| Formula | Case | Theory | Remark | Result |
|---|---|---|---|---|
| aminated m-HfO<sub>2</sub>(001) with 3.8 bridging NH<sub>2</sub>/nm² and 3.8 bridging OH/nm² | tetrakis(dimethylamido)hafnium adsorbed, supercell area of 1.06 nm² | transition-state theory on ωB97M-V//r²SCAN+rVV10 | not checked against measurements; crowded by its periodic images; the slab has a lower form | Arrhenius activation energy of molecular desorption (250 °C) 1.72 eV; log10 of the rate constant of molecular desorption in s⁻¹ (150 °C) 3.4; log10 of the rate constant of molecular desorption in s⁻¹ (250 °C) 7.3; log10 of the rate constant of molecular desorption in s⁻¹ (350 °C) 10.0; log10 of the rate constant of molecular desorption in s⁻¹ (450 °C) 11.9 |
| clean TiN(100) | tris(cyclopentadienyl)lanthanum adsorbed on a full inhibitor layer of aniline (bound by aniline → C6H6N* + ½ H2; 4.5 per nm²), less one molecule per cell,, supercell area of 1.78 nm² | rev-vdW-DF2//r²SCAN+rVV10 | not checked against measurements | molecular adsorption energy (negative if bound) -0.85 eV |
| SiO<sub>2</sub>(101) (α-cristobalite, 4.9 Si-H/nm²) | reaction HfCp(NMe2)3 → Hf(C5H5)(NMe2)2* + NMe2* (opening one of the surface's Si-O bonds; HfCp(NMe2)3 = (cyclopentadienyl)tris(dimethylamido)hafnium), supercell area of 1.63 nm² | r²SCAN+rVV10 | this method missed its lab check on barriers; a lower path may exist | activation barrier (from the adsorbed state) 2.72 eV; transition-state energy (relative to the separated reactants) 2.08 eV |